Simulation summary

activated complex in the gas-phase protolytic reaction between Ta(CH$_3$)$_3$Cl$_2$ and CH$_3$CH$_2$OH that yields Ta(CH$_3$CH$_2$O)(CH$_3$)$_2$Cl$_2$ and CH$_4$, on the singlet surface | ωB97X-D3(BJ) | length of the breaking Ta–C bond: 2.38 Å | MBO(Ta–C) for the breaking bond: 0.70 | length of the breaking H–O bond: 1.13 Å | MBO(H–O) for the breaking bond: 0.51 | incipient Ta–O bond distance: 2.08 Å | Mayer bond order (MBO) of the Ta–O bond being formed: 0.61
polar Pca2₁ Hf$_{0.25}$Zr$_{0.75}$O$_2$ containing Y on 6.25% of cation sites together with compensating O-site vacancies on 1.56% of O sites, zero stress, one Zr$_{23}$Hf$_7$Y$_2$O$_{63}$ SQS supercell, coherent switching, oxygen moving across the cation planes, Pbcm pathway | r²SCAN+rVV10 | volume per cation at the transition state: 33.31 Å3 | calculated energy gap (at the transition state): 3.80 eV
amorphous InGaZnO$_4$ surface with 6.9 OH groups per nm², band of the symmetric W-F stretch of F bonded to W (one mode per cell) at the reacting site after the step O-WF5* + H2O → O-WF4(OH)* + HF (earlier: WF6 binds at O-H and loses F as HF), 1.2 nm² surface cell | PBEsol (remark: such values missed their lab check in r2SCAN+rVV10; one small patch, and a learned potential made the glass; the product may have lower forms) | vibrational frequency in the harmonic approximation: 638 cm-1
Nb/GaN(10-10) (single adatom, bare surface) | r²SCAN+rVV10 (remark: this method missed its lab check on barriers; the adatom is metastable, as it's lower once it enters or rearranges the surface; assumes that the spin changes freely along the path) | hopping barrier along the easiest diffusion direction: 1.265 eV | E$_d$ (hopping, second easiest direction): 3.155 eV
fluorinated rutile SnO$_2$(110) (9.3 F/nm²), reaction Sn* + 4 F* + 3 CH4(g) → Sn vacancy + SnF(CH3)3(g) + 3 HF(g) at a top Sn atom (originally bonded to 5 O and 1 F), 1.29 nm² supercell | r²SCAN+rVV10 (remark: this method missed its lab check on which materials etch; sensitive to the slab's thickness) | overall ΔE per removed atom: 8.11 eV
interstitial H in amorphous In-Ge oxide (In:Ge = 5:1), 155-atom sample no. 1, Fermi level at the conduction band minimum, against ½H2 | HSE06 (remark: a learned potential made the glass; not checked against measurements) | lowest defect formation energy over all sites, charge state +1: -1.09 eV | ΔE$_f$(q = -1) at the lowest-energy site, with q = -1 limited to the hydride: 1.27 eV
monoclinic hafnia (P2$_1$/c), vacancy–zirconium complex (V$_\text{O}$–Zr$_\text{Hf}$), charge +1, spin 1/2, on the O site with 3 Hf at a mean 2.08 Å, about C1 symmetry, nucleus: O with 3 Hf at 2.04 to 2.17 Å, 3.73 Å from the atom with the most spin | HSE06 | oxygen-17 hyperfine interaction tensor eigenvalue closest to zero: -6.80 MHz | principal component of A(¹⁷O) with the second-largest magnitude: -7.15 MHz | ¹⁷O principal hyperfine coupling constant (largest in magnitude): -11.8 MHz | core correction A$_{1c}$ to the ¹⁷O Fermi-contact hyperfine coupling: 0.92 MHz
cubic Y2O3 (Ia-3), vacancy of Y, on the Y site with 6 O neighbours at a mean 2.28 Å, net spin 1 μB at charge -2 and 0 μB at charge -3 | HSE06 (remark: one charge is never the lowest (negative U); such energies were too low in their lab check) | vertical emission energy for radiative capture of an electron by the defect in charge state -2: 2.74 eV | E$_{abs}$ for electron photoemission to the conduction band from q = -3 (vertical): 5.04 eV
strontium and hafnium co-doped zinc blende AlN, 4.17 at.% Sr and 4.17 at.% Hf on the cation sublattice, zero external stress, random alloy modelled by one Al$_{44}$Sr$_2$Hf$_2$N$_{48}$ SQS | HSE06 on r²SCAN+rVV10 geometries (remark: not checked against measurements) | E$_{VBM}$ − E$_{VBM}$(wurtzite), aligned at the anions: 0.58 eV | E$_{CBM}$ − E$_{CBM}$(wurtzite), aligned at the anions: -0.97 eV
regular Si-Si bond with added OH near the interface of SiO2 on Si0.75Ge0.25(001) strained to Si, located in Si$_{0.75}$Ge$_{0.25}$, interface 1 at a distance of 1.6 Å | r2SCAN (remark: one site in one model; a metastable level in HSE06; a lower structure may be missing; its depth differs with its charge; the same calculation in HSE06 missed its lab check) | trap energy E$_T$ − E$_V$ for the 0/-1 transition, with respect to the Si$_{0.75}$Ge$_{0.25}$ valence band: 0.31 eV
one S atom on free-standing monolayer h-BN with an O-substituted single B vacancy (its 3 rim atoms replaced by O) | rev-vdW-DF2 on r²SCAN+rVV10 geometries (remark: r2SCAN+rVV10 missed the one such barrier measured; bonds of the sheet break open; the atom probably desorbs more easily than it passes; partly strain, at r2SCAN+rVV10's lattice constant) | energy barrier for passing through the sheet from the landing site: 2.35 eV
clean Ir(111) single-crystal surface, ordered monolayer of the amine C4H11N (R-NH2 → RNH2*, R = butyl), 2-molecule cell, 4.49 molecules/nm² | rev-vdW-DF2 (remark: not checked against measurements; a thicker slab probably binds a little more strongly) | ΔE$_{rxn}$ per molecule (vs uncoated surface + gas, negative if favourable): -1.36 eV | area-normalized reaction energy with respect to the uncoated substrate and the vapor (negative values favorable): -6.1 eV/nm²
(101)-oriented α-cristobalite SiO$_2$ with a single-silanol surface concentration of 4.9 × 10¹⁴ cm⁻², Cu atom (in CuH3N2; bonded to N, and to O of the surface) of the adsorbed product of the step O-Cu(hfac)* + N2H4 → O-Cu(NHNH2)* + Hhfac (earlier: Cu(hfac)2 binds at O-H and loses hfac as Hhfac), adsorbed at an areal density of 0.61/nm² | r²SCAN ΔSCF on r²SCAN+rVV10 geometries (remark: not checked against measurements; the product may have lower forms; less sure for a transition metal in a compound) | core-level Cu 2p3/2 binding-energy shift (relative to Cu bonded to 2 O and 2 C in gaseous Cu(hfac)(vtms)): -0.52 eV | initial-state part of the Cu 2p3/2 shift (relative to Cu bonded to 2 O and 2 C in gaseous Cu(hfac)(vtms)): -0.43 eV | final-state (screening) part of the Cu 2p3/2 shift (relative to Cu bonded to 2 O and 2 C in gaseous Cu(hfac)(vtms)): -0.09 eV
short-circuited TiN(111)/Hf$_{0.5}$Zr$_{0.5}$O$_2$(001)/TiN(111) capacitor with a polar Pca2_1 film and Ti-terminated electrodes, 8 cation planes thick, ordered alloy, rock-salt TiN strained to fit the film, abrupt single-domain model, polarization counted from cubic fluorite, with 1/6 O removed for each outermost cation at its top interface, at the top electrode | r²SCAN+rVV10 (remark: this method missed its lab check; a band edge is near the Fermi level in r2SCAN+rVV10, so carriers may spill into the film; electrons in the film probably pin an interface's barrier; includes any change in the interface's bonding) | Φ$_n$(P away from electrode) − Φ$_n$(P toward electrode): 0.59 eV
W2C (P-31m), Sb on W's site | r2SCAN (remark: not checked against measurements) | solution energy of Sb relative to bulk Sb and bulk W: 4.54 eV
uncovered (111) face of copper, C atom (bonded to 3 H and C; 3.5 Å above the adsorbate-free surface's top heavy atom; one of 2 alike) of intact adsorbed dicobalt hexacarbonyl tert-butylacetylene, adsorbed at an areal density of 0.67/nm² | r²SCAN on r²SCAN+rVV10 geometries (remark: partly dissociated, with a bond stretched by over 18%) | net Bader charge of the carbon atom in the ground state: 0.04 e | Bader charge of C with the core hole (hole charge included): -1.09 e | increase in the adsorbate's Bader electron population with the core hole (an overestimate of the charge transfer): 0.63 | full span of initial-state C 1s XPS shifts within the set of like atoms (highest − lowest): 0.08 eV